Zn(C2H5)F_ads on iridium (111) | detailed balance with unit sticking on r2SCAN+rVV10//rev-vdW-DF2 (remark: the same calculation in rev-vdW-DF2 missed its lab check on binding energies; some starts fell apart, so it may be short-lived) | log₁₀ of the desorption rate coefficient in s⁻¹ at 200 °C: -2.3 | log₁₀ of the desorption rate coefficient in s⁻¹ at 300 °C: 0.8 | log₁₀ of the desorption rate coefficient in s⁻¹ at 400 °C: 3.0
ScBr3 on the Al/Sc-terminated (111) surface of Al3Sc | detailed balance with unit sticking on rev-vdW-DF2 (remark: this method missed its lab check on binding energies) | log₁₀ of the desorption rate coefficient in s⁻¹ at 200 °C: -15.8 | log₁₀ of the desorption rate coefficient in s⁻¹ at 300 °C: -10.0 | log₁₀ of the desorption rate coefficient in s⁻¹ at 400 °C: -6.0
CH3C(CH2)OH_ads on copper (111) | detailed balance with unit sticking on optB88-vdW//rev-vdW-DF2 (remark: the same calculation in rev-vdW-DF2 missed its lab check on binding energies) | log₁₀ of the desorption rate coefficient in s⁻¹ at 200 °C: 9.7 | log₁₀ of the desorption rate coefficient in s⁻¹ at 300 °C: 10.8 | log₁₀ of the desorption rate coefficient in s⁻¹ at 400 °C: 11.5
MeCpH adsorbed on Sc/Si-terminated ScSi(010) (axes c < a < b), MeCpH: 1-methylcyclopentadiene | detailed balance with unit sticking on r2SCAN+rVV10//rev-vdW-DF2 (remark: the same calculation in rev-vdW-DF2 missed its lab check on binding energies) | log₁₀ of the desorption rate coefficient in s⁻¹ at 200 °C: 1.5 | log₁₀ of the desorption rate coefficient in s⁻¹ at 300 °C: 4.3 | log₁₀ of the desorption rate coefficient in s⁻¹ at 400 °C: 6.3
AlI on the Al/Rh-terminated (110) surface of RhAl | detailed balance with unit sticking on optB88-vdW//rev-vdW-DF2 (remark: the same calculation in rev-vdW-DF2 missed its lab check on binding energies) | log₁₀ of the desorption rate coefficient in s⁻¹ at 200 °C: -15.3 | log₁₀ of the desorption rate coefficient in s⁻¹ at 300 °C: -9.8 | log₁₀ of the desorption rate coefficient in s⁻¹ at 400 °C: -6.0
atomic Br adsorbed on Si-terminated C49-TiSi2(021) (axes a < c < b) | detailed balance with unit sticking on rev-vdW-DF2 (remark: this method missed its lab check on binding energies) | log₁₀ of the desorption rate coefficient in s⁻¹ at 200 °C: -20.4 | log₁₀ of the desorption rate coefficient in s⁻¹ at 300 °C: -14.4 | log₁₀ of the desorption rate coefficient in s⁻¹ at 400 °C: -10.1
BHCl2_ads on tungsten (110) | detailed balance with unit sticking on r2SCAN+rVV10//rev-vdW-DF2 (remark: the same calculation in rev-vdW-DF2 missed its lab check on binding energies) | log₁₀ of the desorption rate coefficient in s⁻¹ at 200 °C: -11.9 | log₁₀ of the desorption rate coefficient in s⁻¹ at 300 °C: -6.8 | log₁₀ of the desorption rate coefficient in s⁻¹ at 400 °C: -3.3
cyclo-CH(CH2CH3)CH2CH2CH2CH2 adsorption structure on Ni(111) | detailed balance with unit sticking on optB88-vdW//rev-vdW-DF2 (remark: the same calculation in rev-vdW-DF2 missed its lab check on binding energies) | log₁₀ of the desorption rate coefficient in s⁻¹ at 200 °C: 7.4 | log₁₀ of the desorption rate coefficient in s⁻¹ at 300 °C: 8.9 | log₁₀ of the desorption rate coefficient in s⁻¹ at 400 °C: 10.0
AlHI2 adsorbed on the Al-terminated (110) surface of γ-TiAl | detailed balance with unit sticking on RPBE//rev-vdW-DF2 (remark: the same calculation in rev-vdW-DF2 missed its lab check on binding energies) | log₁₀ of the desorption rate coefficient in s⁻¹ at 200 °C: 1.9 | log₁₀ of the desorption rate coefficient in s⁻¹ at 300 °C: 4.6 | log₁₀ of the desorption rate coefficient in s⁻¹ at 400 °C: 6.4
SiH3Br on tetragonal WSi2(112) with Si termination | detailed balance with unit sticking on r2SCAN+rVV10//rev-vdW-DF2 (remark: the same calculation in rev-vdW-DF2 missed its lab check on binding energies) | log₁₀ of the desorption rate coefficient in s⁻¹ at 200 °C: 11.4 | log₁₀ of the desorption rate coefficient in s⁻¹ at 300 °C: 12.0 | log₁₀ of the desorption rate coefficient in s⁻¹ at 400 °C: 12.3
SiBrI3/TiSi(210) adsorption system (Si-terminated surface, crystal axes chosen so that b < c < a) | detailed balance with unit sticking on rev-vdW-DF2 (remark: this method missed its lab check on binding energies; an adsorbate has partly split; some starts fell apart, so it may be short-lived) | log₁₀ of the desorption rate coefficient in s⁻¹ at 200 °C: -8.0 | log₁₀ of the desorption rate coefficient in s⁻¹ at 300 °C: -3.7 | log₁₀ of the desorption rate coefficient in s⁻¹ at 400 °C: -0.8
RhF5 adsorption on Si-terminated MnP-type RhSi(011), axes ordered b < a < c | detailed balance with unit sticking on optB88-vdW//rev-vdW-DF2 (remark: the same calculation in rev-vdW-DF2 missed its lab check on binding energies) | log₁₀ of the desorption rate coefficient in s⁻¹ at 200 °C: -55.4 | log₁₀ of the desorption rate coefficient in s⁻¹ at 300 °C: -42.6 | log₁₀ of the desorption rate coefficient in s⁻¹ at 400 °C: -33.7
MoOCl2_ads on molybdenum (110) | detailed balance with unit sticking on r2SCAN+rVV10//rev-vdW-DF2 (remark: the same calculation in rev-vdW-DF2 missed its lab check on binding energies; some starts fell apart, so it may be short-lived) | log₁₀ of the desorption rate coefficient in s⁻¹ at 200 °C: -36.4 | log₁₀ of the desorption rate coefficient in s⁻¹ at 300 °C: -26.9 | log₁₀ of the desorption rate coefficient in s⁻¹ at 400 °C: -20.2
cyclo[CH2CH2CH2CH2CH2] adsorbed on Si-terminated ZrSi2(021) (axes c < a < b) | detailed balance with unit sticking on rev-vdW-DF2 (remark: this method missed its lab check on binding energies) | log₁₀ of the desorption rate coefficient in s⁻¹ at 200 °C: 11.9 | log₁₀ of the desorption rate coefficient in s⁻¹ at 300 °C: 12.5 | log₁₀ of the desorption rate coefficient in s⁻¹ at 400 °C: 12.9
SiCl4 adsorbed on Si-terminated IrSi(011) (axes b < a < c) | detailed balance with unit sticking on r2SCAN+rVV10//rev-vdW-DF2 (remark: the same calculation in rev-vdW-DF2 missed its lab check on binding energies) | log₁₀ of the desorption rate coefficient in s⁻¹ at 200 °C: 10.7 | log₁₀ of the desorption rate coefficient in s⁻¹ at 300 °C: 11.5 | log₁₀ of the desorption rate coefficient in s⁻¹ at 400 °C: 12.0
CH3NCH2 on the Al-terminated (100) surface of RuAl | detailed balance with unit sticking on optB88-vdW//rev-vdW-DF2 (remark: the same calculation in rev-vdW-DF2 missed its lab check on binding energies) | log₁₀ of the desorption rate coefficient in s⁻¹ at 200 °C: 0.0 | log₁₀ of the desorption rate coefficient in s⁻¹ at 300 °C: 3.1 | log₁₀ of the desorption rate coefficient in s⁻¹ at 400 °C: 5.2
SiO on the Si-terminated (110) surface of Mo3Si | detailed balance with unit sticking on rev-vdW-DF2 (remark: this method missed its lab check on binding energies) | log₁₀ of the desorption rate coefficient in s⁻¹ at 200 °C: -11.7 | log₁₀ of the desorption rate coefficient in s⁻¹ at 300 °C: -6.8 | log₁₀ of the desorption rate coefficient in s⁻¹ at 400 °C: -3.4
EtCpH on Ru(10-15), EtCpH: 1-ethylcyclopentadiene | detailed balance with unit sticking on optB88-vdW//rev-vdW-DF2 (remark: the same calculation in rev-vdW-DF2 missed its lab check on binding energies) | log₁₀ of the desorption rate coefficient in s⁻¹ at 200 °C: -12.7 | log₁₀ of the desorption rate coefficient in s⁻¹ at 300 °C: -7.2 | log₁₀ of the desorption rate coefficient in s⁻¹ at 400 °C: -3.4
HCHO on the Si-terminated (10-12) surface of NbSi2 | detailed balance with unit sticking on RPBE//rev-vdW-DF2 (remark: the same calculation in rev-vdW-DF2 missed its lab check on binding energies; the surface itself rearranges) | log₁₀ of the desorption rate coefficient in s⁻¹ at 200 °C: 6.8 | log₁₀ of the desorption rate coefficient in s⁻¹ at 300 °C: 8.7 | log₁₀ of the desorption rate coefficient in s⁻¹ at 400 °C: 9.9
cyclo[CH2CH2CH2CH2CH2CH2] adsorbed on Al-terminated Al3Ti(110) | detailed balance with unit sticking on rev-vdW-DF2 (remark: this method missed its lab check on binding energies) | log₁₀ of the desorption rate coefficient in s⁻¹ at 200 °C: 11.3 | log₁₀ of the desorption rate coefficient in s⁻¹ at 300 °C: 11.8 | log₁₀ of the desorption rate coefficient in s⁻¹ at 400 °C: 12.2
N2H4 on Rh(211) | detailed balance with unit sticking on r2SCAN+rVV10//rev-vdW-DF2 (remark: the same calculation in rev-vdW-DF2 missed its lab check on binding energies; the slab's lower magnetic state isn't used) | log₁₀ of the desorption rate coefficient in s⁻¹ at 200 °C: -3.3 | log₁₀ of the desorption rate coefficient in s⁻¹ at 300 °C: 0.2 | log₁₀ of the desorption rate coefficient in s⁻¹ at 400 °C: 2.6
CH3NHCHCH2_ads on cobalt (0001) | detailed balance with unit sticking on optB88-vdW//rev-vdW-DF2 (remark: the same calculation in rev-vdW-DF2 missed its lab check on binding energies) | log₁₀ of the desorption rate coefficient in s⁻¹ at 200 °C: 3.7 | log₁₀ of the desorption rate coefficient in s⁻¹ at 300 °C: 6.2 | log₁₀ of the desorption rate coefficient in s⁻¹ at 400 °C: 8.0
SiHF3 on tetragonal MoSi2(112) with Si termination | detailed balance with unit sticking on r2SCAN+rVV10//rev-vdW-DF2 (remark: the same calculation in rev-vdW-DF2 missed its lab check on binding energies) | log₁₀ of the desorption rate coefficient in s⁻¹ at 200 °C: 12.8 | log₁₀ of the desorption rate coefficient in s⁻¹ at 300 °C: 13.1 | log₁₀ of the desorption rate coefficient in s⁻¹ at 400 °C: 13.3
AlH2I on the Al-terminated (110) surface of Al3Ta | detailed balance with unit sticking on optB88-vdW//rev-vdW-DF2 (remark: the same calculation in rev-vdW-DF2 missed its lab check on binding energies) | log₁₀ of the desorption rate coefficient in s⁻¹ at 200 °C: -5.3 | log₁₀ of the desorption rate coefficient in s⁻¹ at 300 °C: -1.4 | log₁₀ of the desorption rate coefficient in s⁻¹ at 400 °C: 1.4